compound & space group & system & method & result & measured \\
\hline
BaFeSeO₆ & P312 & - & PBE0 & max. atomic spin moment ms 1.903 Bohr magnetons & - \\
TiSiC2 & P63mc & at 10 GPa & PBEsol & cell volume per atom 11 Å³/atom & - \\
delafossite CuAlO₂ & R3̄m & - & mBJ & calculated bandgap energy 2.2 eV & - \\
Mg-Ti-Ga compound MgTiGa₂ & P4/mmm & +1.6% strain applied along the [001] axis & MS2 & cell volume per atom 16 Å³/atom & - \\
BaLa₂SnO₆ (barium lanthanum tin oxide) & R3 & - & r2SCAN & calculated bandgap energy 3.8 eV & - \\
Bi2Te3-type In₂Te₃ & - & -2.4% strain applied along the [0001] axis & r²SCAN+D3(BJ) & D(E) averaged from about 0.2 eV below to about 0.2 eV above EF 0.219 states/eV per atom; E_strained − E_unstrained 1.593 meV atom⁻¹; σ (uniaxial, tension positive) -0.749 GPa & - \\
Sr2BaGa & P4mm & - & r²SCAN+SOC & enthalpy of formation -0.2 eV per atom & - \\
BaTa₂O₆ (barium tantalum oxide) & P3̄1m & +0.8% isotropic strain within the (0001) plane & r2SCAN & cell volume per atom 16 Å³/atom & - \\
Ca₂RhAgN (calcium rhodium silver nitride) & P4/mmm & - & PET-OMat-S (machine-learned potential) & lowest optical phonon frequency at Γ (imaginary shown as negative) 51.56 cm^-1 & - \\
YScC & P2/m & - & r2SCAN & enthalpy of formation -0.5 eV per atom & - \\
RbCd5 & P6/mmm & - & r2SCAN & basal-plane ρe-ph at 300 K 64.77 micro-ohm cm; phonon resistivity ρph parallel to c at T = 300 K 15.43 micro-ohm cm; electron-phonon interaction constant lambda 0.966; 300 K electron mean free path 5.476 nm & - \\
Co₂GaGe (cobalt gallium germanide) & Fm3̄m & - & MACE-MPA-0 (machine-learned potential) & lowest optical phonon frequency at Γ (imaginary shown as negative) 168.3 cm^-1 & - \\
Ti-V-Ni compound TiVNi & I4mm & - & LDA & D(E) averaged from about 0.2 eV below to about 0.2 eV above EF 1.121 states/eV per atom; average Fermi velocity 2.287 10⁵ m/s & - \\
SrAl2S4 & I422 & +1.6% biaxial strain in the (110) plane, other dimensions held & DSH & calculated bandgap energy 5.8 eV & - \\
CdSb₂ (cadmium antimonide) & P4₃2₁2 & - & PET-OMAD-S+D3(BJ) (machine-learned potential) & compression modulus 41 GPa & - \\
AgGaSe₂ (silver gallium selenide) & P4̄m2 & +0.8% strain applied along the [110] axis & PET-OMat-S (machine-learned potential) & mean phonon thermal conductivity κph at a temperature of 300 K 2.006 W/mK; κL (⊥ c, 300 K) 2.248 W/mK; lattice thermal conductivity in the c direction at 300 K 1.522 W/mK; isotropic average of the lattice thermal conductivity tensor at 300 K in the absence of isotopic disorder 2.019 W/mK & unstrained AgGaSe2 (I-42d): thermal conductivity 1.1 W/(m K) (single crystal, in the basal plane), thermal conductivity 1 W/(m K) (single crystal, along c); unstrained AgGaSe2 (chalcopyrite, I-42d): thermal conductivity 0.011 W/(cm K) (single crystal) \\
In4AlP5 & R3m & - & HSE06 & cell volume per atom 25 Å³/atom & - \\
Hf₃CP₂ & Immm & - & MACE-MPA-0 (machine-learned potential) & lowest optical phonon frequency at Γ (imaginary shown as negative) 56.87 cm^-1 & - \\
Lu-Ni-Ga compound LuNiGa & P6̄m2 & cell parameters taken from LaNiGa & optPBE-vdW & D(E) averaged from about 0.2 eV below to about 0.2 eV above EF 0.808 states/eV per atom; average Fermi velocity 4.964 10⁵ m/s; max. atomic spin moment ms 0.000 Bohr magnetons & - \\
MgSc2Ir & P4/mmm & - & HSE03+SOC & cell volume per atom 21 Å³/atom & - \\
Si₆CSn₂Ge₃ & C2 & - & r2SCAN & mean separation ⟨d⟩ between germanium and its 4 closest neighbors 2.424 Å; mean separation ⟨d⟩ between tin and its 4 closest neighbors 2.556 Å & - \\
Cu₃AgGe₂S₄Te₂ & P1 & - & r2SCAN & mean separation ⟨d⟩ between copper and its 4 closest neighbors 2.386 Å & - \\
V₆GeAs & Pm3̄ & - & PBEsol & bulk resistivity at room temperature 88 micro-ohm cm & - \\
TiRu2Ge & Fm-3m & +3.6% shear strain between [110] and [001] & r2SCAN & average nearest-neighbor distance ⟨dNN⟩ 2.570 Å; shortest center-to-vertex distance in the Ti coordination polyhedron 2.573 Å; d_max from Ti to its first coordination shell 2.658 Å & - \\